Calculated properties

rhombohedral SnCaC2O6 in R-3, no. 148, (0001)-plane biaxial strain: +3% by HSE06 (remark: doubtful) → CBM effective mass 1.50 m₀
monoclinic Ti6CSe2 in C2/m, no. 12 by LDA → density of states within about 0.2 eV of the Fermi energy 0.697 states/eV per atom
Heusler TiCo2Sn in Fm-3m, -1.5% biaxial strain in the (110) plane by rSCAN → calculated bandgap energy 0.0 eV
Pb3Ag2Zn2P4 in P-3m1 by PET-OMat-S (machine-learned potential) → bulk modulus B 59 GPa